{"compound": "coloradoite (mercury telluride)", "system": "ε_[001] = +2.4%, uniaxial", "method": "PBE+D3(BJ)", "lowest optical phonon at the zone centre (negative if imaginary) [cm⁻¹]": 107.2}